Computed values

r²SCAN predicts that TaWCo9Cu [R3m] has a net magnetic moment μ of 0.81 μ_B/atom.
r²SCAN gives Rb3BiAs6Se12 [P-3] a theoretical E_gap of 1.84 eV.
MACE-MPA-0 (machine-learned potential) predicts that strontium stannate [P4/mbm] has a formation energy per atom of -2.37 eV/atom.
GGA-PBEsol predicts that VTe5 [Cmcm] has a near-Fermi-level density of states (DOS, window half-width ≈ 0.4 eV) of 0.369 states/eV per atom, a near-EF spin polarization of 48.01 % and a maximum site-projected spin moment of 1.527 μB.
r2SCAN+rVV10 gives AuSnBi [R-3m] a volume per atom of 28.1 Å³/atom.
PET-OMat-S (machine-learned potential) predicts that HfMnPd6 [P4/mmm] (remark: without LO-TO splitting) has a maximum zone-center phonon frequency (no LO-TO splitting) of 195 1/cm.
rev-vdW-DF2 gives C6H14N8NiO2 [P2_1/c] a theoretical E_gap of 1.13 eV.
GLLB-SC gives chalcopyrite magnesium germanium arsenide (under an applied pressure of 0.5 GPa) a hole effective mass (harmonic mean over directions) of 0.219 m_e.